Simulation summary

titanium monoaluminide (P4/mmm, no. 123), S at an interstitial site, most stable site, S next to 4 Ti and 2 Al | r2SCAN meta-GGA (remark: run without spin, though r2SCAN would give the crystal moments) | d_min(S-Ti) 2.24 Å | d_min(S-Al) 2.29 Å | S offset from the nearest ideal Ti position 1.99 Å
S in place of Si at the (113) twin boundary in C54-phase TiSi₂, 1.4 solute atoms per nm², with a the shortest axis and c the longest | r2SCAN meta-GGA | closest S-Ti approach 2.32 Å | closest S-Si approach 2.54 Å | QTAIM (Bader) atomic charge of the S solute -1.36 e | expansion normal to the boundary relative to the clean boundary 0.00 Å
titanium(III) nitride (Fm3̄m, no. 225), bound S–vacancy pair, with the vacancy on the N site,, S next to 6 Ti | r2SCAN meta-GGA | d_min(S-Ti) 2.32 Å | off-centre distance of sulfur from the closest ideal nitrogen site (vacated) 0.00 Å